Computed values

- BeBaGe$_{2}$S$_{6}$ [#1]: r2SCAN, on the structure from r2SCANh ion-clamped dielectric constant from the r2SCAN meta-GGA 5.40
- Ag$_{2}$CdC$_{4}$N$_{4}$ [#12]: r2SCAN, on the structure from r2SCAN ion-clamped dielectric constant from the r2SCAN meta-GGA 3.16
- ZnBe4S5 [P3m1]: r2SCAN, on the structure from HSE06 ion-clamped dielectric constant from the r2SCAN meta-GGA 5.06
- Sn$_{5}$S$_{2}$I$_{6}$ [#12]: r2SCAN, on the structure from HSEsol ion-clamped dielectric constant from the r2SCAN meta-GGA 8.33
- AgB$_{5}$S$_{8}$ [#44]: r2SCAN, on the structure from r2SCAN ion-clamped dielectric constant from the r2SCAN meta-GGA 6.75
- chalcostibite CuSbS$_{2}$ [#62]: r2SCAN, on the structure from r2SCANh ion-clamped dielectric constant from the r2SCAN meta-GGA 11.64
- RaHfO3 [Pm-3m]: r2SCAN, on the structure from r2SCAN ion-clamped dielectric constant from the r2SCAN meta-GGA 4.40
- rock salt MgSe [#225]: r2SCAN, on the structure from r2SCANh ion-clamped dielectric constant from the r2SCAN meta-GGA 5.76; vs experiment: electronic permittivity = 5.95 (rock-salt)